gaseous SF4Cl (name: chlorotetrafluorosulfur) was studied in G0W0@ωB97X-D3(BJ)//ωB97X-D3(BJ) (remark: not checked against measurements), where its E_B of occupied level 13 (numbered from the HOMO, degenerate levels grouped) equals 21.2 eV, its E_B of occupied level 14 (numbered from the HOMO, degenerate levels grouped) equals 25.0 eV, its E_B of occupied level 15 (numbered from the HOMO, degenerate levels grouped) equals 27.0 eV, its E_B of occupied level 16 (numbered from the HOMO, degenerate levels grouped) equals 38.1 eV and its E_B of occupied level 17 (numbered from the HOMO, degenerate levels grouped) equals 39.1 eV.
ZrN (space group Fm3̄m) (tensile axis ∥ [110], all other σ_ij = 0) was studied in DFT (r2SCAN) (remark: past the first instability in r2SCAN), where its dilatation at 22.5% applied strain in tension equals 11.5 %, its dilatation at 25% applied strain in tension equals 12.7 %, its dilatation at 27.5% applied strain in tension equals 14.1 %, its dilatation at 30% applied strain in tension equals 15.8 %, its dilatation at 32.5% applied strain in tension equals 17.7 % and its dilatation at 35% applied strain in tension equals 19.8 %.
Within r²SCAN-D4/SMD//B3LYP-D4, Si-Si back-bond oxidation of edge Si(OH)₂-Si on an H-saturated Si10 cluster mimicking a (100) silicon face, by H₂O₂ and HCl in water (cluster + 3 explicit waters, 1 mol dm⁻³ etchant as a preassociated complex, competing non-lowest path, multistep oxidation) (remark: this method missed its lab check) is found to have a Gibbs free energy barrier at 25 °C (largest rise from the reactants or any preceding minimum) of 57.0 kJ/mol.
a bilayer of BiTeCl (Cl-Bi-Te from the bottom) on BiTeCl (Te-Bi-Cl from the bottom) with its upper layer shifted 1/6 of the cell's long diagonal from AbC CbA stacking (sites lettered from the bottom, anions in capitals, AbC AcB is at 1/3) was studied in r²SCAN+rVV10 (remark: not checked against measurements), where its stacking energy with respect to AbC AcB equals 66.27 meV per unit cell, its vertical distance between the nearest atomic planes of adjacent layers equals 3.284 angstrom and its change in electrostatic potential from the bottom vacuum to the top vacuum equals -7.4 mV.
Within RPBE, diffusion of the Si vacancy along the coincidence interface of tetragonal WSi2(110) with N-terminated TiN(111) (4:9 surface unit cells, twist angle 0.2°, in-plane strain in TiN of 1.2% and 0.4%) (remark: the same calculation in r2SCAN missed its lab check; an idealized interface) is found to have a migration barrier in the easiest direction minus the bulk's, plus the segregation energy of -0.26 eV.
the pre-reactive complex of the abstraction RuH₂(PF₃)₄ + CH₃ → RuH(PF₃)₄ + CH₄ in the gas phase (doublet state) was studied in ωB97X-D3(BJ), where its r(Ru–H) of the scissile bond equals 1.63 angstrom, its ruthenium-hydrogen bond order from Mayer analysis for the bond that the reaction breaks equals 0.77, its separation of the carbon and hydrogen atoms between which the reaction forms a bond equals 2.64 angstrom and its Mayer bond order (MBO) of the C–H bond created during the reaction equals 0.02.
Within harmonic transition-state theory on RPBE//rev-vdW-DF2, the reaction Ru(C6H6)(chd)* + O* → Ru(chd)* + cyclo[CH(O)CHCHCHCHCH]* on Ru(10-15) (chd: 1,3-cyclohexadiene) (remark: an adsorbate's ring lies on the surface, and has nearly left its metal; an earlier saddle may be higher) is found to have a lg(k_f/s⁻¹) at 200 °C, site-normalised, unit coverages of -9.9, a lg(k_f/s⁻¹) at 300 °C, site-normalised, unit coverages of -5.8 and a lg(k_f/s⁻¹) at 400 °C, site-normalised, unit coverages of -3.0.
Within PBEsol ΔSCF on r²SCAN+rVV10 geometries, a C atom (in C8H25HfN4; bonded to 3 H and N; one of 8 alike) of reacted Hf(NMe2)4 (split into C6H18HfN3 (on O) and C2H7N (with H from the slab, with no bond to the surface)) on GaN(10-10), with one OH on each top Ga and one H on each top N (coverage 1.01 per nm²) (remark: its lab check passed, but had no case like this; other products may be lower) is found to have a binding energy E_b of the carbon 1s level with respect to the vacuum level of the surface without adsorbates (calibrated to one measured line) of 289.90 eV.
Within hybrid DFT (HSE06), substitutional Zn on an Hf site near the amorphous HfO₂/amorphous InGaZn₄O₇ interface (distance to interface 2 = 1.0 Å, in a-HfO₂, O coordination number 7) (remark: one site in one model; involves a charge at which the stack's own anions bond to each other; not converged with the cell's size; this method missed its lab check) is found to have a 0/-2 CTL referenced to the VBM of amorphous InGaZn₄O₇ of 1.84 eV, a trap depth below the conduction band of amorphous InGaZn₄O₇, 0/-2 transition of 0.63 eV, a 0/-2 CTL referenced to the VBM of amorphous HfO₂ of 1.83 eV and a trap depth below the conduction band of amorphous HfO₂, 0/-2 transition of 3.72 eV.
Within r²SCAN+rVV10, the reaction AsH3(g) + Cl* → AsH2* + HCl(g) (exchange with a surface group; the molecule's H atom bonds to the surface group's Cl atom, and the rest of the molecule stays on the surface) at a surface Ga atom on otherwise clean GaP(110) (a neighbouring P is H-terminated, 1.25 nm² supercell) (remark: so low a frequency is only rough) is found to have a lower bound on the magnitude of the unstable-mode frequency at the transition state of 27 cm^-1.
Within DFT (LDA), perovskite SrHfO3 with 1 W for Hf and 1 Sr vacancy in 8 formula units (lowest arrangement found, stress-free, space group P1, pseudocubic axes a ≤ b ≤ c, single domain at 0 K and fixed strain) (remark: the same calculation in r2SCAN+rVV10 missed its lab check; the cell is polar, so this may be a frozen ferroelectric's response) is found to have a directionally averaged static relative permittivity ε_r of 34.1, a static dielectric constant along a of 37.8, a b-axis static k value of 34.7 and a zero-frequency relative permittivity for E ∥ c of 29.7.
Si (space group P6₃/mmc) (hexagonal-diamond structure, in tension along [10-10], other stresses relaxed) was studied in HSE06 on r²SCAN geometries (remark: the same calculation in r2SCAN missed its lab check), where its ideal strength in tension, estimated at the strain where the r2SCAN stress peaks equals 24.1 GPa.
SiH3CH3 adsorbed on Si-terminated CoSi2(111) precovered with 0.7 iPr-dad per nm² (1.49 nm² cell, iPr-dad: 1,4-diisopropyl-1,4-diazabutadiene) was studied in rev-vdW-DF2 (remark: this method missed its lab check on clean surfaces; the clean surface's cell may differ in width), where its ΔE_ads relative to the clean surface (positive = weaker adsorption) equals -0.09 eV.
Within r²SCAN ΔSCF, an In atom (neighbours O at 2.09, 2.13, 2.15, 2.28, 2.31 and 2.35 Å; nearest metal In at 3.16 Å; 2.55 Å from the defect) at interstitial H (charge +1; as a hydroxyl; nearest metals In at 2.6 Å, In at 2.6 Å, In at 2.6 Å, In at 2.7 Å and In at 2.8 Å) in am-In₂O₃ (remark: not checked against measurements; a learned potential made the glass; without the cell's charged background, about 0.2 eV higher per unit of positive charge) is found to have an In 3d chemical shift in binding energy, referenced to the average of all In sites in the defect-free film of 0.60 eV.
Within r²SCAN on r²SCAN+rVV10 geometries, a Ru atom (bonded to H and 6 C, and to 3 Rh of the surface) of intact adsorbed Ru(EtCp)2 on adsorbate-free Rh(111) (θ = 1.01 nm⁻²) (remark: partly dissociated, with a bond stretched by over 18%) is found to have a Q_Bader of Ru (ground state) of 0.46 e, a Bader charge on Ru in the core-hole state, including the charge of the hole of 0.15 e and a Bader electrons gained by the adsorbate upon core-hole creation (overestimates the charge transfer) of 1.10.
A surface N atom (bonded to 2 H, O and Hf; donating an H bond to F; 0.2 Å above the adsorbate-free surface's top heavy atom) beside reacted ClF3 (split into ClF (with no bond to the surface) and 2 × F (on Hf)) on HfO₂(001) (monoclinic, aminated, 3.8 bridging NH₂ + 3.8 bridging OH per nm²) (θ = 0.95 nm⁻²) was studied in PBEsol ΔSCF on r²SCAN+rVV10 geometries (remark: its lab check passed, but had no case like this; the surface is metastable, as it has a lower form; other products may be lower; less sure, as electrons probably drifted into a level that the hole pulls down), where its binding energy E_b of the nitrogen 1s level with respect to the vacuum level of the surface without adsorbates (calibrated to one measured line) equals 405.66 eV.
Within DFT (r2SCAN), TaAl3 (space group I4/mmm) (D022 structure, in uniaxial strain normal to (100), lateral lattice held) (remark: not checked against measurements; in r2SCAN an instability sets in before the peak) is found to have an ideal strength with lateral strains fixed at zero (first peak in true stress) of 32.2 GPa, a nominal tensile strain at the stress maximum of 24 % and an ideal strength normalized by the longitudinal modulus of 0.119.
Within LAK on r²SCAN geometries, a Ga atom (bonded to 5 O; 2.34 Å from the defect) at interstitial H (charge -1; as a hydroxyl; nearest metals Ga at 2.3 Å, Ga at 2.3 Å, Ga at 2.7 Å, In at 2.8 Å and In at 2.9 Å) in amorphous In-Ga-Zn oxide (In:Ga:Zn = 2:3:1) (remark: such values missed their lab check; a learned potential made the glass; metals trap two of the electrons, and in HSE06 such forms are almost never as stable as charge +1) is found to have a ⁷¹Ga quadrupolar coupling constant C_Q of -17.0 MHz.
Within HSE06-D3(BJ)//r²SCAN+rVV10, the reaction H2O → OH* + H* (dissociative adsorption) on clean anatase-TiO₂(101) (simulation cell of area 1.16 nm²) (remark: not checked against measurements) is found to have an energy change on reactant adsorption (adsorbed minus separated) of -0.92 eV, a final-state energy referenced to the separated reactants of -0.53 eV and an E_product − E_separated reactants at the lowest-energy site found of -0.66 eV.
Ti-doped ZnO (P63mc, 1.39% of Zn sites substituted, 5.9×10²⁰ cm⁻³) (periodically doped with neutral impurities, r2SCAN cell parameters from before doping, excluding SOC) was studied in DFT (r2SCAN) (remark: not checked against measurements), where its impurity scattering potential for electrons (rms matrix element times cell volume) at q = 0.40 Å⁻¹ and 0.54 eV from the conduction band edge equals 45 eV Å³.
an anatase TiO₂ supercell of 16 formula units with 1 Ti replaced by In and 1 H added interstitially (unstressed, most stable arrangement identified, Pm space group) was studied in r²SCAN+rVV10 (remark: not checked against measurements), where its calculated bandgap energy equals 2.55 eV.
Within r²SCAN+rVV10, the reaction Y-O + H2 → Y-H + H-O of one molecule with one Y-O bond in Y₂O₃ in non-crystalline form (one scissile bond of 2.32 Å selected for a low-lying transition state, with 6 O around the target Y and 3 Y around the leaving O, whose other bonds are at 96° and 131° to it) (remark: barely checked against measurements; a learned potential made the glass; other bonds change too; probably about 0.2 eV too low, to judge by coupled cluster on molecules; the search is unsure in glasses with a metal; includes the molecule's move from another atom, where it may react more easily) is found to have an E_TS − E(lowest state of the molecule beside the bond) of 0.09 eV.
Within RPBE//rev-vdW-DF2, the reaction CHC* → C2* + H* on Sc/Si-terminated ScSi(010) (axes c < a < b) (remark: not checked against measurements) is found to have an energy change of the surface reaction, each species adsorbed on its own of -0.10 eV.
Zn at the Al position complexed with F at the O position in corundum (Al₂O₃) (charge -1, spin 1/2, about C1 symmetry, nucleus: Al with 5 O at 1.83 to 2.00 Å, 3.27 Å from the atom with the most spin) was studied in DD-PBE0 on HSE06 geometries (remark: this charge is never the stable one; the isotropic part lacks core polarization), where its ²⁷Al isotropic hyperfine coupling constant equals 400 MHz and its axial part b of the aluminum-27 hyperfine interaction (A∥ = A_iso + 2b) equals 17.6 MHz.
The recoil ejection of N from the surface of bare θ-TaN(0001), ending in Ta (N atom 1.47 Å below the topmost atom, with 6 N-Ta bonds to the surface, 11.13 eV recoil along the outward surface normal, 0.89 nm² cell, 0 K, single trajectory) was studied in r²SCAN molecular dynamics, where its attractive force drawing N back to the surface after 38.28 fs equals 4.42 eV/Å, its attractive force drawing N back to the surface after 45.78 fs equals 2.21 eV/Å, its attractive force drawing N back to the surface after 57.66 fs equals 0.95 eV/Å, its attractive force drawing N back to the surface after 72.64 fs equals 0.41 eV/Å and its attractive force drawing N back to the surface after 86.63 fs equals 0.19 eV/Å.
Within rev-vdW-DF2, the reaction Al(CH3CH(CH2)CH3)(dmap)* → Al(CH3CH(CH2)CH3)* + dmap* on Al/Cu-terminated η2-CuAl(001) (axes b < c < a) (dmap: 1-dimethylamino-2-propoxide) (remark: DFT didn't follow the whole path) is found to have a r(Al···O) of the scissile bond in the transition structure of 3.05 angstrom, an abs(ν_imag) at the TS, rigid slab of 71 cm^-1 and a zero-point vibrational energy correction to the forward reaction barrier of -0.03 eV.
Within r²SCAN+rVV10//rev-vdW-DF2, cyclo[CH₂CH₂CH₂CH₂CHCH] on the Mo/Si-terminated tetragonal MoSi₂(110) surface (remark: the same calculation in rev-vdW-DF2 missed its lab check) is found to have an adsorption energy E_ads (negative = bound) of -1.53 eV and an E_f (vs. CH₄(g), H₂(g)) of 4.39 eV.
Cd-doped 4H-SiC (P6₃mc, 1.3×10²¹ cm⁻³, 2.78% of C sites substituted) (ordered array of neutral impurities on hexagonal (h) sites, 4 nearest-neighbor Si, pure host's r2SCAN lattice, local symmetry 3m, spin-orbit coupling neglected) was studied in DFT (r2SCAN) (remark: not checked against measurements; another form is close in energy, and other methods may prefer it), where its shift of the valence band maximum on doping, referenced to the host atomic cores equals -0.154 eV, its spectral weight retained by the valence band edge equals 83 %, its percentage contribution of cadmium to the valence band maximum (VBM) equals 0.5 %, its doping-induced conduction band edge shift (aligned at the host cores) equals 0.114 eV, its spectral weight retained by the conduction band edge equals 80 % and its Cd character of the CBM equals 8.9 %.
An In atom (bonded to 5 O; 3.97 Å from the defect) at an O vacancy with one H 2.8 Å away (charge -1; as H on metal; the missing O was bonded to 3 In and 1 Ga; the metals nearest to the vacant site are Ga at 1.4 Å, In at 2.0 Å, In at 2.5 Å, In at 3.6 Å and Ga at 3.9 Å) in amorphous In-Ga-Zn-O (In:Ga:Zn = 3:1:1) was studied in LAK on r²SCAN geometries (remark: such values missed their lab check, which had only other elements; a learned potential made the glass; metals trap two of the electrons, and in HSE06 such forms are almost never as stable as charge +1), where its ¹¹⁵In quadrupolar coupling constant C_Q equals 152 MHz.
the protonolysis reaction Ga(OH)₂F(g) + H₂O(g) → Ga(OH)₃(g) + HF(g) was studied in collision-limit rate theory on ωB97M-V//ωB97X-D3(BJ) (remark: this method missed its lab check on rates; no saddle was found, and the real rate may be far lower), where its upper bound on log10(k_∞/cm³ molecule⁻¹ s⁻¹) at 100 °C equals -13.6, its upper bound on log10(k_∞/cm³ molecule⁻¹ s⁻¹) at 200 °C equals -12.7, its upper bound on log10(k_∞/cm³ molecule⁻¹ s⁻¹) at 300 °C equals -12.2 and its upper bound on log10(k_∞/cm³ molecule⁻¹ s⁻¹) at 400 °C equals -11.7.
the elementary step SiHCl₃* → SiHCl₂* + Cl* on the Si-terminated (110) surface of Mo₃Si at a preadsorbed Si coverage of 8.9 nm⁻² (A = 1.35 nm²) was studied in RPBE//rev-vdW-DF2 (remark: the reactant is unbound in this method, so this means little), where its energy barrier for the surface reaction from the adsorbed initial state equals 0.88 eV.
Within ωB97X-D3(BJ), the AlF₃·(CH₃)₃CNH₂ adduct preceding gas-phase protolysis to Al((CH₃)₃CNH)F₂ and HF (singlet state) is found to have a separation of the hydrogen and fluorine atoms between which the reaction forms a bond of 2.68 angstrom and a Mayer bond order (MBO) of the H–F bond created during the reaction of 0.00.